{"compound": "MgZnNiMnTi4O12", "space_group": "P1", "method": "hybrid DFT (HSE06)", "highest Mn on-site moment magnitude within atom-centered spheres [μ_B]": 4.13, "highest Ni on-site moment magnitude within atom-centered spheres [μ_B]": 1.71}